formula; system; theory; remark; ¹¹⁵In Fermi contact hyperfine coupling [MHz]; principal value of A(¹¹⁵In) with the smallest magnitude [MHz]; ¹¹⁵In A-tensor principal value (middle by absolute value) [MHz]; largest-magnitude principal value of the ¹¹⁵In hyperfine tensor [MHz]
a-InGaZnO4 (cooling rate 270 K/ps); "In atom (neighbours O at 2.11, 2.20, 2.22 and 2.49 Å; nearest metal Zn at 2.80 Å; 3.05 Å from the defect) with the most spin in its sphere at an O vacancy holding one H (charge 0; as H on metal; the missing O was bonded to 2 In and 2 Zn; nearest metals Zn at 1.7 Å, Zn at 1.7 Å, In at 2.7 Å, Ga at 3.0 Å and In at 3.2 Å)"; r2SCAN meta-GGA; "not checked against measurements; a learned potential made the glass; the structure isn't a minimum in HSE06; it may ionize in a larger cell; this method's Ga and In couplings were 30 to 70% too small in two measured radicals; the isotropic part lacks core polarization; this form is never the stable one in HSE06"; 5696; 5615; 5620; 5852